First-principles data

r²SCAN run on amorphous In-Zn oxide (In:Zn = 1:3), O atom (neighbours In at 2.15 Å (which has 5 O), In at 2.21 Å (5 O), In at 2.23 Å (6 O), In at 2.24 Å (6 O); 3.13 Å from the defect) at an O vacancy (charge +1; the missing O was bonded to 2 In and 2 Zn; nearest metals Zn at 1.8 Å, In at 2.1 Å, Zn at 2.2 Å, In at 2.9 Å and Zn at 3.0 Å) (remark: a learned potential made the glass; it may ionize in a larger cell; this form is never the stable one in HSE06) finished: local s spin magnetization inside the PAW sphere = 0.006 electrons, atomic p spin population (PAW sphere) = 0.052 electrons
LAK on r²SCAN geometries run on a-InGaZnO (In:Ga:Zn = 10:1:1), In atom (neighbours O at 2.09, 2.15, 2.18, 2.25 and 2.57 Å; nearest metal In at 3.20 Å; 2.31 Å from the defect) at an O vacancy (charge +1; the missing O was bonded to 4 In; nearest metals In at 2.2 Å, In at 2.3 Å, In at 2.4 Å and In at 2.7 Å) (remark: a learned potential made the glass; it may ionize in a larger cell; this form is never the stable one in HSE06) finished: local s spin magnetization inside the PAW sphere = 0.017 electrons, atomic p spin population (PAW sphere) = 0.007 electrons, nd↑ − nd↓ in the atom's PAW sphere = 0.003 electrons
r²SCAN run on amorphous Ga-Zn-O with Ga:Zn = 5:1, Ga atom (neighbours O at 1.81, 1.81 and 1.86 Å; nearest metal Ga at 2.72 Å; 1.59 Å from the defect) at an O vacancy (charge +1; the missing O was bonded to 3 Ga; nearest metals Ga at 1.6 Å, Ga at 1.7 Å, Ga at 2.6 Å, Ga at 3.3 Å and Ga at 3.4 Å) (remark: a learned potential made the glass; the structure isn't a minimum in HSE06; this form is never the stable one in HSE06) finished: local s spin magnetization inside the PAW sphere = 0.038 electrons, atomic p spin population (PAW sphere) = 0.082 electrons, nd↑ − nd↓ in the atom's PAW sphere = 0.015 electrons
r²SCAN run on a-InGaZnO (In:Ga:Zn = 1:3:6), Zn atom (neighbours O at 1.94, 2.00, 2.11, 2.28 and 2.41 Å; nearest metal Ga at 2.93 Å; 4.37 Å from the defect) at an O vacancy (charge +1; the missing O was bonded to 2 Ga and 1 Zn; nearest metals Ga at 1.8 Å, Zn at 2.2 Å, Ga at 2.3 Å, Zn at 3.1 Å and Ga at 3.1 Å) (remark: a learned potential made the glass; it may ionize in a larger cell; this form is never the stable one in HSE06) finished: local s spin magnetization inside the PAW sphere = 0.004 electrons, atomic p spin population (PAW sphere) = 0.000 electrons, nd↑ − nd↓ in the atom's PAW sphere = 0.000 electrons
LAK on r²SCAN geometries run on a-InGaZnO (In:Ga:Zn = 2:3:1), In atom (neighbours O at 2.03, 2.09, 2.11, 2.13 and 2.43 Å; nearest metal Ga at 3.14 Å; 2.42 Å from the defect) at an O vacancy (charge +1; the missing O was bonded to 2 In, 1 Ga and 1 Zn; nearest metals Zn at 1.6 Å, In at 1.9 Å, In at 2.4 Å, Ga at 2.6 Å and Ga at 3.7 Å) (remark: a learned potential made the glass; it may ionize in a larger cell; this form is never the stable one in HSE06) finished: local s spin magnetization inside the PAW sphere = 0.002 electrons, atomic p spin population (PAW sphere) = -0.001 electrons, nd↑ − nd↓ in the atom's PAW sphere = 0.000 electrons
r²SCAN run on a-InGaZnO (In:Ga:Zn = 4:2:3), O atom (neighbours Ga at 1.92 Å (which has 5 O), Zn at 2.01 Å (4 O), In at 2.15 Å (6 O); 2.89 Å from the defect) at an O vacancy (charge +1; the missing O was bonded to 1 In, 1 Ga and 1 Zn; nearest metals In at 1.5 Å, Zn at 2.1 Å, Zn at 2.8 Å, Ga at 3.2 Å and Ga at 3.4 Å) (remark: a learned potential made the glass; this form is never the stable one in HSE06) finished: local s spin magnetization inside the PAW sphere = 0.006 electrons, atomic p spin population (PAW sphere) = 0.052 electrons
LAK on r²SCAN geometries run on a-InGaZnO (In:Ga:Zn = 2:1:3), Ga atom (neighbours O at 1.81, 1.84 and 1.86 Å; nearest metal Zn at 2.86 Å; 3.67 Å from the defect) with the most spin in its sphere at an O vacancy holding one H (charge 0; as H on metal; the missing O was bonded to 1 In and 3 Zn; nearest metals Zn at 1.9 Å, Zn at 2.2 Å, In at 2.2 Å, Zn at 2.4 Å and Zn at 3.2 Å) (remark: a learned potential made the glass; it may ionize in a larger cell; this form is never the stable one in HSE06) finished: local s spin magnetization inside the PAW sphere = 0.084 electrons, atomic p spin population (PAW sphere) = 0.093 electrons, nd↑ − nd↓ in the atom's PAW sphere = 0.015 electrons
HSE06 on r²SCAN geometries run on InGaZnO4 in the amorphous state, In atom (neighbours O at 2.07, 2.10, 2.30, 2.34 and 2.61 Å; nearest metal Ga at 3.04 Å; 2.12 Å from the defect) with the most spin in its sphere at an O vacancy holding two H (charge +1; as H2; the missing O was bonded to 2 In and 1 Ga; nearest metals In at 2.1 Å, Ga at 2.3 Å, In at 3.0 Å, Ga at 3.7 Å and Ga at 3.8 Å) (remark: a learned potential made the glass; it may ionize in a larger cell; this form is never the stable one in HSE06) finished: local s spin magnetization inside the PAW sphere = 0.235 electrons, atomic p spin population (PAW sphere) = 0.085 electrons, nd↑ − nd↓ in the atom's PAW sphere = -0.001 electrons
r²SCAN run on amorphous In-Ga-O with In:Ga = 1:5, O atom (neighbours Ga at 1.83 Å (which has 4 O), Ga at 1.90 Å (5 O), Ga at 1.94 Å (5 O); H at 2.26 Å; 2.26 Å from the defect) at interstitial H (charge 0; as H on metal; nearest metals Ga at 2.1 Å, Ga at 2.1 Å, Ga at 2.6 Å, Ga at 3.0 Å and Ga at 3.1 Å) (remark: a learned potential made the glass; this form is never the stable one in HSE06) finished: local s spin magnetization inside the PAW sphere = 0.004 electrons, atomic p spin population (PAW sphere) = 0.067 electrons
r²SCAN run on a-InGaZnO (In:Ga:Zn = 1:1:2), In atom (neighbours O at 2.06, 2.10, 2.11, 2.17 and 2.17 Å; nearest metal Zn at 3.07 Å; 4.1 Å from the defect) at an O vacancy (charge +1; the missing O was bonded to 3 In and 1 Zn; nearest metals In at 2.0 Å, Zn at 2.0 Å, In at 2.4 Å, In at 2.8 Å and Zn at 3.7 Å) (remark: a learned potential made the glass; this form is never the stable one in HSE06) finished: local s spin magnetization inside the PAW sphere = 0.006 electrons, atomic p spin population (PAW sphere) = 0.002 electrons, nd↑ − nd↓ in the atom's PAW sphere = 0.001 electrons
LAK on r²SCAN geometries run on amorphous Ga-Zn-O with Ga:Zn = 1:5, O atom (neighbours Ga at 1.91 Å (which has 4 O), Zn at 2.02 Å (3 O), Zn at 2.04 Å (4 O), Zn at 2.10 Å (4 O); 3.43 Å from the defect) at an O vacancy (charge +1; the missing O was bonded to 1 Ga and 2 Zn; nearest metals Zn at 1.7 Å, Zn at 1.8 Å, Ga at 2.5 Å, Zn at 2.7 Å and Zn at 2.8 Å) (remark: a learned potential made the glass; this form is never the stable one in HSE06) finished: local s spin magnetization inside the PAW sphere = 0.005 electrons, atomic p spin population (PAW sphere) = 0.046 electrons
HSE06 on r²SCAN geometries run on amorphous In-Ga oxide (In:Ga = 1:2), In atom (neighbours O at 2.10, 2.11, 2.21, 2.23, 2.36 and 2.46 Å; nearest metal Ga at 3.15 Å; 4.54 Å from the defect) at an O vacancy (charge +1; the missing O was bonded to 1 In and 2 Ga; nearest metals Ga at 1.7 Å, In at 2.1 Å, Ga at 2.5 Å, In at 3.1 Å and Ga at 3.6 Å) (remark: a learned potential made the glass; this form is never the stable one in HSE06) finished: local s spin magnetization inside the PAW sphere = 0.001 electrons, atomic p spin population (PAW sphere) = 0.000 electrons, nd↑ − nd↓ in the atom's PAW sphere = 0.000 electrons
HSE06 on r²SCAN geometries run on amorphous In-Zn-O with In:Zn = 2:1, Zn atom (neighbours O at 1.85, 1.86 and 1.92 Å; nearest metal Zn at 3.07 Å; 2.48 Å from the defect) at an O vacancy (charge +1; the missing O was bonded to 1 In and 3 Zn; nearest metals Zn at 1.9 Å, Zn at 2.4 Å, In at 2.4 Å, Zn at 2.5 Å and In at 3.3 Å) (remark: a learned potential made the glass; this form is never the stable one in HSE06) finished: local s spin magnetization inside the PAW sphere = 0.007 electrons, atomic p spin population (PAW sphere) = 0.016 electrons, nd↑ − nd↓ in the atom's PAW sphere = 0.008 electrons
HSE06 on r²SCAN geometries run on a-InGaZnO (In:Ga:Zn = 5:1:6), In atom (neighbours O at 2.05, 2.06, 2.08 and 2.11 Å; nearest metal Zn at 3.23 Å; 2.56 Å from the defect) at an O vacancy holding two H (charge +1; as two H on metals; the missing O was bonded to 2 In and 1 Ga; nearest metals Ga at 1.7 Å, In at 2.1 Å, Zn at 3.1 Å, In at 3.3 Å and Zn at 3.3 Å) (remark: a learned potential made the glass; the structure isn't a minimum in HSE06; this form is never the stable one in HSE06) finished: local s spin magnetization inside the PAW sphere = -0.003 electrons, atomic p spin population (PAW sphere) = -0.002 electrons, nd↑ − nd↓ in the atom's PAW sphere = 0.001 electrons
LAK on r²SCAN geometries run on amorphous In-Zn oxide (In:Zn = 1:1), O atom (neighbours Zn at 1.93 Å (which has 4 O), In at 2.06 Å (3 O), In at 2.17 Å (5 O); 3.54 Å from the defect) at an O vacancy (charge +1; the missing O was bonded to 3 In; nearest metals In at 1.9 Å, In at 2.1 Å, In at 2.7 Å, Zn at 3.0 Å and Zn at 3.3 Å) (remark: a learned potential made the glass; this form is never the stable one in HSE06) finished: local s spin magnetization inside the PAW sphere = 0.003 electrons, atomic p spin population (PAW sphere) = 0.070 electrons
LAK on r²SCAN geometries run on amorphous Ga-Zn-O with Ga:Zn = 1:1, Ga atom (neighbours O at 1.84, 1.84, 1.85 and 1.87 Å; nearest metal Ga at 3.18 Å; 3.1 Å from the defect) at interstitial H (charge 0; as H on metal; nearest metals Zn at 1.7 Å, Zn at 2.0 Å, Ga at 3.0 Å, Ga at 3.1 Å and Ga at 3.1 Å) (remark: a learned potential made the glass; this form is never the stable one in HSE06) finished: local s spin magnetization inside the PAW sphere = -0.001 electrons, atomic p spin population (PAW sphere) = 0.000 electrons, nd↑ − nd↓ in the atom's PAW sphere = 0.001 electrons
r²SCAN run on a-InGaZnO (In:Ga:Zn = 5:1:3), In atom (neighbours O at 2.14, 2.15, 2.15, 2.15, 2.18 and 2.46 Å; nearest metal In at 3.23 Å; 3.75 Å from the defect) at interstitial H (charge 0; as H on metal; nearest metals Zn at 1.7 Å, In at 2.7 Å, In at 2.9 Å, Zn at 2.9 Å and In at 3.5 Å) (remark: a learned potential made the glass; the structure isn't a minimum in HSE06; this form is never the stable one in HSE06) finished: local s spin magnetization inside the PAW sphere = -0.001 electrons, atomic p spin population (PAW sphere) = -0.001 electrons, nd↑ − nd↓ in the atom's PAW sphere = 0.001 electrons
r²SCAN run on a-InGaZnO (In:Ga:Zn = 3:1:2), O atom (neighbours Ga at 1.80 Å (which has 3 O), Zn at 1.98 Å (4 O), In at 2.13 Å (6 O); 2.23 Å from the defect) at an O vacancy (charge +1; the missing O was bonded to 2 In and 1 Ga; nearest metals Ga at 1.7 Å, In at 2.2 Å, In at 2.4 Å, Ga at 3.2 Å and Zn at 3.4 Å) (remark: a learned potential made the glass; it may ionize in a larger cell; this form is never the stable one in HSE06) finished: local s spin magnetization inside the PAW sphere = 0.004 electrons, atomic p spin population (PAW sphere) = 0.053 electrons
LAK on r²SCAN geometries run on amorphous In-Ga oxide (In:Ga = 1:1), In atom (neighbours O at 2.07, 2.10, 2.10, 2.29, 2.32 and 2.55 Å; nearest metal Ga at 3.18 Å; 4.02 Å from the defect) at an O vacancy (charge +1; the missing O was bonded to 3 Ga; nearest metals Ga at 1.8 Å, Ga at 2.0 Å, Ga at 2.5 Å, In at 3.4 Å and Ga at 3.9 Å) (remark: a learned potential made the glass; it may ionize in a larger cell; this form is never the stable one in HSE06) finished: local s spin magnetization inside the PAW sphere = 0.005 electrons, atomic p spin population (PAW sphere) = 0.004 electrons, nd↑ − nd↓ in the atom's PAW sphere = 0.001 electrons
HSE06 on r²SCAN geometries run on amorphous In-Ga-Zn oxide (In:Ga:Zn = 1:2:1), In atom (neighbours O at 2.03, 2.12, 2.19 and 2.20 Å; nearest metal Ga at 3.16 Å; 3.3 Å from the defect) with the most spin in its sphere at an O vacancy holding one H (charge 0; as H on metal; the missing O was bonded to 1 In and 2 Ga; nearest metals Ga at 1.9 Å, In at 2.1 Å, Ga at 2.6 Å, Zn at 2.7 Å and In at 3.3 Å) (remark: a learned potential made the glass; this form is never the stable one in HSE06) finished: local s spin magnetization inside the PAW sphere = 0.084 electrons, atomic p spin population (PAW sphere) = 0.083 electrons, nd↑ − nd↓ in the atom's PAW sphere = 0.010 electrons
LAK on r²SCAN geometries run on a-InGaZnO (In:Ga:Zn = 1:4:1), H atom (neighbours Ga at 1.87 Å (which has 4 O); nearest O at 2.55 and 2.75 Å; H at 0.908 Å) at an O vacancy holding two H (charge +1; as H2; the missing O was bonded to 1 In and 2 Ga; nearest metals Ga at 2.1 Å, In at 2.5 Å, Ga at 2.6 Å, Ga at 2.9 Å and Ga at 3.4 Å) (remark: a learned potential made the glass; this form is never the stable one in HSE06) finished: local s spin magnetization inside the PAW sphere = 0.069 electrons
LAK on r²SCAN geometries run on amorphous Ga-Zn oxide (Ga:Zn = 1:2), Zn atom (neighbours O at 1.90, 1.94 and 2.11 Å; nearest metal Ga at 2.61 Å; 5.11 Å from the defect) at an O vacancy holding one H (charge 0; as H on metal; the missing O was bonded to 1 Ga and 2 Zn; nearest metals Zn at 1.4 Å, Zn at 2.0 Å, Ga at 2.6 Å, Ga at 3.2 Å and Zn at 3.5 Å) (remark: a learned potential made the glass; this form is never the stable one in HSE06) finished: local s spin magnetization inside the PAW sphere = 0.052 electrons, atomic p spin population (PAW sphere) = 0.061 electrons, nd↑ − nd↓ in the atom's PAW sphere = 0.015 electrons
HSE06 on r²SCAN geometries run on amorphous In-Ga-O with In:Ga = 3:1, O atom (neighbours Ga at 1.91 Å (which has 5 O), In at 2.15 Å (5 O), In at 2.20 Å (5 O), In at 2.51 Å (6 O); 2.63 Å from the defect) at an O vacancy (charge +1; the missing O was bonded to 3 In and 1 Ga; nearest metals In at 2.1 Å, In at 2.1 Å, Ga at 2.4 Å, In at 2.6 Å and In at 3.6 Å) (remark: a learned potential made the glass; it may ionize in a larger cell; this form is never the stable one in HSE06) finished: local s spin magnetization inside the PAW sphere = 0.006 electrons, atomic p spin population (PAW sphere) = 0.038 electrons
HSE06 on r²SCAN geometries run on a-InGaZnO (In:Ga:Zn = 1:1:4), Zn atom (neighbours O at 2.00, 2.00, 2.03 and 2.05 Å; H at 1.76 Å; nearest metal Zn at 2.99 Å; 1.76 Å from the defect) at interstitial H (charge 0; as H on metal; nearest metals Zn at 1.8 Å, Zn at 1.9 Å, Zn at 2.9 Å, Zn at 2.9 Å and Ga at 3.2 Å) (remark: a learned potential made the glass; this form is never the stable one in HSE06) finished: local s spin magnetization inside the PAW sphere = -0.011 electrons, atomic p spin population (PAW sphere) = 0.000 electrons, nd↑ − nd↓ in the atom's PAW sphere = 0.055 electrons
HSE06 on r²SCAN geometries run on amorphous In-Zn-O with In:Zn = 1:2, O atom (neighbours Zn at 1.99 Å (which has 4 O), Zn at 2.02 Å (4 O), Zn at 2.07 Å (4 O), In at 2.25 Å (5 O); 3.0 Å from the defect) at an O vacancy (charge +1; the missing O was bonded to 2 In and 1 Zn; nearest metals Zn at 1.7 Å, In at 1.8 Å, In at 2.3 Å, In at 3.3 Å and Zn at 3.6 Å) (remark: a learned potential made the glass; this form is never the stable one in HSE06) finished: local s spin magnetization inside the PAW sphere = 0.005 electrons, atomic p spin population (PAW sphere) = 0.080 electrons
HSE06 on r²SCAN geometries run on amorphous In-Zn-O with In:Zn = 5:1, O atom (neighbours In at 2.09 Å (which has 5 O), In at 2.17 Å (6 O), In at 2.22 Å (5 O); 3.27 Å from the defect) at an O vacancy (charge +1; the missing O was bonded to 3 In; nearest metals In at 2.3 Å, In at 2.4 Å, In at 2.8 Å, In at 3.0 Å and In at 3.2 Å) (remark: a learned potential made the glass; it may ionize in a larger cell; this form is never the stable one in HSE06) finished: local s spin magnetization inside the PAW sphere = 0.006 electrons, atomic p spin population (PAW sphere) = 0.046 electrons
LAK on r²SCAN geometries run on amorphous In-Zn-O with In:Zn = 1:5, H atom (neighbours Zn at 1.69 Å (which has 4 O), Zn at 1.73 Å (3 O); nearest O at 2.31 and 2.50 Å) at interstitial H (charge 0; as H on metal; nearest metals Zn at 1.7 Å, Zn at 1.7 Å, Zn at 2.4 Å, Zn at 2.7 Å and Zn at 2.8 Å) (remark: a learned potential made the glass; this form is never the stable one in HSE06) finished: local s spin magnetization inside the PAW sphere = 0.135 electrons
r²SCAN run on amorphous In-Ga-Zn oxide (In:Ga:Zn = 3:1:1), In atom (neighbours O at 1.98, 2.04, 2.09 and 2.10 Å; nearest metal In at 3.06 Å; 2.56 Å from the defect) at an O vacancy (charge +1; the missing O was bonded to 4 In; nearest metals In at 2.1 Å, In at 2.2 Å, In at 2.6 Å, In at 2.6 Å and In at 3.7 Å) (remark: a learned potential made the glass; the structure isn't a minimum in HSE06; it may ionize in a larger cell; this form is never the stable one in HSE06) finished: local s spin magnetization inside the PAW sphere = 0.004 electrons, atomic p spin population (PAW sphere) = -0.001 electrons, nd↑ − nd↓ in the atom's PAW sphere = 0.000 electrons
r²SCAN run on amorphous In-Ga-O with In:Ga = 2:1, O atom (neighbours In at 2.08 Å (which has 5 O), In at 2.16 Å (5 O), In at 2.17 Å (7 O), In at 2.38 Å (7 O); 2.75 Å from the defect) at an O vacancy (charge +1; the missing O was bonded to 4 In; nearest metals In at 1.9 Å, In at 2.1 Å, In at 2.3 Å, In at 2.5 Å and Ga at 3.4 Å) (remark: a learned potential made the glass; it may ionize in a larger cell; this form is never the stable one in HSE06) finished: local s spin magnetization inside the PAW sphere = 0.004 electrons, atomic p spin population (PAW sphere) = 0.032 electrons